First-principles data

We ran r2SCAN on r2SCAN+rVV10 geometries on the reaction In-O + H2S → In-SH + H-O of one molecule with one In-O bond in amorphous InGaZnO4 (lowest found in a search over such bonds) (remark: the same calculation in r2SCAN+rVV10 missed its lab check on reaction energies; a learned potential made the glass; the search is unsure in glasses with a metal; the attacked bond doesn't fully break) and found that its reaction energy ΔE referenced to the isolated molecule and the bare glass, negative if favorable is 0.03 eV.